Simulation summary

germanium vacancy close to the interface between SiO2 and Si0.5Ge0.5(001) strained to the Si lattice constant, Si0.5Ge0.5 side of interface 1, d = 2.1 Å, NN = 2 Ge + 2 Si by HSE06 (remark: one site in one model; the defect moves or rebonds away from this site; the carrier is trapped on other atoms nearby; its rebonding leaves an atom further out short of a bond; this method missed its lab check) => isotropic part of the 73Ge hyperfine tensor at the atom with the largest spin, charge state -1 -131.3 MHz
monoclinic ZrO2 in P21/c, aluminum-hafnium pair (Al_Zr–Hf_Zr), charge -1, atom: Al with 6 O at 1.86 to 2.13 Å, part of the defect by HSE06 ΔSCF on r2SCAN geometries (remark: such values missed their lab check, which had only other elements) => Al 2p core-level binding energy shift relative to substitutional Al on the Zr site in charge state -1 0.01 eV
reaction Ru(chd)(CO)3* → Ru(cyclo[CH2CHCHCHCHCH])(CO)3* + H* on Al-terminated RuAl(100) precovered with 6.2 CH3 per nm², 1.61 nm² cell, chd: 1,3-cyclohexadiene by harmonic transition-state theory on rev-vdW-DF2 (remark: this method missed its lab check on clean surfaces' barriers; the barrier may be too high, as the path starts above the reactants' lowest state; may be too fast, as any rise to the separated fragments isn't counted) => log10 of the forward rate coefficient in s⁻¹ at 200 °C -11.7, log10 of the forward rate coefficient in s⁻¹ at 300 °C -7.8, log10 of the forward rate coefficient in s⁻¹ at 400 °C -5.0, base-10 logarithm of the reaction probability per incident gas molecule at 300 °C, if not blocked by the layer -20.9
H-Ge(111) surface with each top Ge atom singly terminated, etch step (*Ge)SiBr3 → *GeBr + SiBr2(g) (SiBr2 leaving), 1.25 nm² surface cell by HSE06-D3(BJ)//r2SCAN+rVV10 (remark: its k-points omit Γ, so the gap may be too wide) => theoretical pre-reaction bandgap of the thin slab with surface states 1.82 eV, slab HOMO energy vs. vacuum before the reaction step -5.15 eV, slab conduction band minimum (CBM) including surface states, relative to vacuum, before reaction -3.33 eV, theoretical band gap E_g of the thin slab after reaction (surface states included, any gas-phase product removed) 1.82 eV, highest occupied orbital energy ε_HOMO of the slab relative to E_vac (post-step, any volatile product removed) -5.16 eV, vacuum-aligned lowest unoccupied level of the product slab, free of gaseous products -3.34 eV
atomic O adsorbed on Si-terminated Mo3Si(110) precovered with 14.8 Si per nm², surface cell area 1.35 nm² by r2SCAN+rVV10//rev-vdW-DF2 (remark: the same calculation in rev-vdW-DF2 missed its lab check on clean surfaces; the surface itself rearranges; the layer has a lower arrangement that the search missed) => E_form using H2O gas and H2 gas as references -1.75 eV, change in adsorbate binding energy from the clean surface (positive = weakened, negative = strengthened) -1.15 eV
OH-covered monoclinic HfO2(-111) (2.3 terminal OH nm⁻², 2.3 bridging OH nm⁻²), band of the skeletal bend at C bonded to two C and N (mixed with the bend of CH bonded to two C; the highest in wavenumber of 3 such; one mode per cell) at the reacting site after the step OH* + aniline → NHPh* + H2O, cell area 1.3 nm² by rev-vdW-DF2 (remark: such values missed their lab check in r2SCAN+rVV10; the product may have lower forms) => ω_harm 747 cm^-1
rutile GeO2 in P42/mnm, arsenic-nitrogen pair (As_Ge–N_O), charge +1, spin 1/2, about Cs symmetry, nucleus: O with 1 As at 1.86 Å and 2 Ge at 1.93 Å, 2.63 Å from the atom with the most spin, mean of 2 alike by r2SCAN on HSE06 geometries => ¹⁷O quadrupolar coupling constant C_Q 8.30 MHz, Voronoi spin population of the atom 0.026 electrons
missing oxygen atom in amorphous In-Ga-Zn oxide with In, Ga and Zn in the atomic ratio 2:1:2, 161-atom supercell, sample 6 by HISS (remark: a learned potential made the glass; not checked against measurements) => E_C − ε(+2/0) with each charge state at its lowest-energy site -0.16 eV
gas-phase dissociative ionization e⁻ + CoH(iPr-amd) → Co(iPr-amd) + H⁺ + 2 e⁻, iPr-amd: N,N'-diisopropylacetamidinato by ωB97M-V//ωB97X-D3(BJ) (remark: not checked against measurements) => thermochemical threshold E_th(0 K) 16.55 eV
H interstitial in amorphous SnO2, average of all samples by DD-PBE0 (remark: a learned potential made the glass; not checked against measurements) => level depth E_C − ε(+1/-1) with each charge at its own most stable site (charge -1 limited to the hydride form) -0.95 eV
the gas-phase abstraction Ru(MeCp)2 + NH2 → Ru(cyclo[C(CH2)CHCHCHCH])(MeCp) + NH3 by ωB97X-D3(BJ) => entropy of activation at 298 K and 1 bar (doublet pathway, from separated reactants) -139.8 J/(mol K), ZPE(TS) − ΣZPE(isolated reactants) for the doublet path -1.5 kJ mol⁻¹
hydroxylated anatase TiO2(001), with 4.7 terminal OH per nm², C atom (bonded to 3 H and C) of intact adsorbed BuNH2, coverage 0.78 per nm² by PBEsol ΔSCF on r2SCAN+rVV10 geometries (remark: the real surface's full reconstruction is left out; at best metastable, as a reacted form is lower) => C 1s core ionization energy (relative to the vacuum level of the surface with no adsorbate, calibrated using one experimental peak) 290.20 eV
aqueous cleavage of the Si-Si bond of Si(OH)3-SiH2BH3⁻ (a cluster model of boron-doped silicon) by water, +3 explicit H2O, pure H2O, associative by ωB97M-V/SMD//B3LYP-D4 (remark: this method missed its lab check) => Gibbs free energy barrier at 25 °C (largest rise from the reactants or any preceding minimum) 159.7 kJ mol⁻¹, log10 of the Eyring rate constant per bond (s⁻¹) in pure water at 25 °C -15.2
(001)-oriented TiSi2 surface in Cmcm, C49 structure, axes a < c < b, 17.8 Å slab, relaxed in the 1×1 cell, cut between atomic planes 1.78 Å apart, with Ti and Si outermost on both sides, for the Si atom 0.11 Å below the outermost atom by r²SCAN => z − z_bulk (z along the outward surface normal) -0.01 Å, lateral displacement relative to the bulk-terminated position 0.01 Å, net Bader charge -0.46 e, shortest Si-Si interatomic distance 2.443 Å
reaction Ni(tmeda)Cl2* → NiCl2* + tmeda* on Ni/Si-terminated NiSi(111) precovered with 2.6 N(CH3)2 per nm², 1.54 nm² cell, tmeda: tetramethylethylenediamine by harmonic transition-state theory on r2SCAN+rVV10//rev-vdW-DF2 (remark: the same calculation in rev-vdW-DF2 missed its lab check on clean surfaces' barriers; an adsorbed state may be short-lived; the path may rise further; only an estimate, as no saddle converged; may be too fast, as any rise to the separated fragments isn't counted; may be bound too weakly, as this method favours another spin) => log10 of the forward rate coefficient in s⁻¹ at 200 °C 13.0, log10 of the forward rate coefficient in s⁻¹ at 300 °C 13.1, log10 of the forward rate coefficient in s⁻¹ at 400 °C 13.1
GaSb in F-43m, gallium vacancy in the antimony core of the 90° Shockley partial, Burgers vector 1/6⟨112⟩, line along ⟨110⟩, glide plane (111), core structure: glide set, with the double-period reconstruction, one defect per 17.3 Å of line by r²SCAN (remark: this method missed its lab check in Si; includes the potential of a charged line, which depends on the cell) => E_b to the dislocation (q = -3, E_b > 0 attractive) 1.54 eV